SrZn<sub>2</sub>As<sub>2</sub> (#164)
functional: r2SCAN+D3(BJ)
heat of formation: -0.82 eV atom⁻¹

ordered HfS<sub>0.5</sub>Se<sub>1.5</sub> (#8)
functional: PET-OMat-S (machine-learned potential)
remark: doubtful: it includes the strain energy of another functional's geometry
heat of formation: -1.39 eV atom⁻¹

Mo<sub>4</sub>FeS<sub>8</sub> (#216)
functional: WC
remark: doubtful: it includes the strain energy of another functional's geometry
heat of formation: -0.84 eV atom⁻¹

Ta<sub>2</sub>N<sub>2</sub>PF (#7)
functional: r2SCAN+rVV10
remark: doubtful: it includes the strain energy of another functional's geometry
heat of formation: -1.43 eV atom⁻¹

delta-MoN (#186)
functional: DFT-PBE
heat of formation: -0.65 eV atom⁻¹
observed: MoN (phase not stated): formation enthalpy -70 kJ/mol

RuAl<sub>2</sub> (#59)
functional: DFT-PBEsol
remark: doubtful: it includes the strain energy of another functional's geometry
heat of formation: -0.28 eV atom⁻¹

Sr<sub>6</sub>CN<sub>2</sub>Se (#123)
functional: DFT-PBE
heat of formation: -0.35 eV atom⁻¹

SrTi<sub>2</sub>B<sub>2</sub>O<sub>7</sub> (#155)
functional: DFT-PBEsol
heat of formation: -2.69 eV atom⁻¹

MnFe2Ni3 (P2/m)
functional: DFT-r2SCAN
remark: doubtful: it includes the strain energy of another functional's geometry
heat of formation: -0.12 eV atom⁻¹

Zr<sub>7</sub>N<sub>4</sub>O<sub>8</sub> (#2)
functional: SevenNet-l3i5 (machine-learned potential)
heat of formation: -2.67 eV atom⁻¹

In<sub>5</sub>AlSb<sub>6</sub> (#8)
functional: rSCAN
remark: doubtful: it includes the strain energy of another functional's geometry
heat of formation: -0.24 eV atom⁻¹

Zn<sub>4</sub>PTe<sub>2</sub>Br (#25)
functional: DFT-PBE
heat of formation: -0.44 eV atom⁻¹

SrBiCuSe<sub>3</sub> (#63)
functional: DFT-PBEsol
remark: doubtful: it includes the strain energy of another functional's geometry
heat of formation: -0.85 eV atom⁻¹

HfFeNO (R3m)
functional: rSCAN
remark: doubtful: it includes the strain energy of another functional's geometry
heat of formation: -1.68 eV atom⁻¹

cubic pyrochlore AgSbO<sub>3</sub>
functional: DFT-PBE
heat of formation: -0.94 eV atom⁻¹

TaPtSi<sub>4</sub> (#38)
functional: DFT-PBEsol
heat of formation: -0.22 eV atom⁻¹

Pt2HgSe3 (P-3m1)
functional: LAK
remark: doubtful: it includes the strain energy of another functional's geometry
heat of formation: -0.36 eV atom⁻¹

ordered Hf<sub>0.75</sub>Ti<sub>0.25</sub>O<sub>2</sub> (#221)
functional: MACE-MPA-0 (machine-learned potential)
heat of formation: -3.46 eV atom⁻¹

W<sub>2</sub>MoGe<sub>3</sub>Si<sub>3</sub> (#107)
functional: optB88-vdW
remark: doubtful: it includes the strain energy of another functional's geometry
heat of formation: 0.02 eV atom⁻¹

antifluorite K<sub>2</sub>ReCl<sub>6</sub> (#225)
functional: PET-OMat-S (machine-learned potential)
heat of formation: -1.47 eV atom⁻¹
observed: formation enthalpy -1333 kJ/mol

LaOs<sub>3</sub>Si<sub>2</sub> (#191)
functional: WC
heat of formation: -0.38 eV atom⁻¹

ordered Mg<sub>0.5</sub>Cd<sub>0.5</sub>S (#160)
functional: DFT-PBE
heat of formation: -1.04 eV atom⁻¹

Sc<sub>2</sub>In<sub>3</sub>AlN<sub>6</sub> (#10)
functional: vdW-DF
remark: doubtful: it includes the strain energy of another functional's geometry
heat of formation: -0.75 eV atom⁻¹

ScGa<sub>2</sub>BN<sub>4</sub> (#156)
functional: DFT-PBE
remark: doubtful: it includes the strain energy of another functional's geometry
heat of formation: -0.74 eV atom⁻¹

TaTi<sub>3</sub>Si<sub>4</sub> (#6)
functional: vdW-DF-cx
heat of formation: -0.74 eV atom⁻¹

Ca<sub>3</sub>AsTaO<sub>7</sub> (#107)
functional: WC
remark: doubtful: it includes the strain energy of another functional's geometry
heat of formation: -2.54 eV atom⁻¹

ordered Ti<sub>0.75</sub>Zr<sub>0.25</sub>Se<sub>1.5</sub>Te<sub>0.5</sub> (#6)
functional: PBE+D3(BJ)
heat of formation: -1.06 eV atom⁻¹

ordered Mg<sub>0.75</sub>Cd<sub>0.25</sub>F<sub>2</sub> (#63)
functional: SevenNet-l3i5 (machine-learned potential)
heat of formation: -3.22 eV atom⁻¹

AlGa3Bi4 (P-43m)
functional: DFT-r2SCAN
remark: doubtful: it includes the strain energy of another functional's geometry
heat of formation: -0.04 eV atom⁻¹

FeCo<sub>2</sub>Ni (#12)
functional: DFT-PBEsol
remark: doubtful: it includes the strain energy of another functional's geometry
heat of formation: 0.03 eV atom⁻¹

ordered BaZr<sub>0.5</sub>Ti<sub>0.5</sub>O<sub>3</sub> (#225)
functional: DFT-PBEsol
heat of formation: -3.34 eV atom⁻¹

Ga3AlN2Sb2 (Pmm2)
functional: PBE+D3(BJ)
remark: doubtful: it includes the strain energy of another functional's geometry
heat of formation: -0.04 eV atom⁻¹